First-principles data

[PBE electron-phonon scattering with PBE bands corrected to HSE06, in an energy-diffusion equation] 9-µm-thick wurtzite BP drift layer doped at 2×10¹⁵ cm⁻³: e⁻ drift velocity at breakdown = 1.05 10⁷ cm/s
[VASP (mBJ)] 10 µm zinc-blende GaN layer doped at 1×10¹⁶ cm⁻³: e⁻ drift velocity at breakdown = 0.938 10⁷ cm/s, hole-initiated impact ionisation threshold (Eth,h) = 4.04 eV
[PBE electron-phonon scattering with PBE bands corrected to HSE06, in an energy-diffusion equation] 10 µm zinc-blende BN layer doped at 1×10¹⁶ cm⁻³: e⁻ drift velocity at breakdown = 1.52 10⁷ cm/s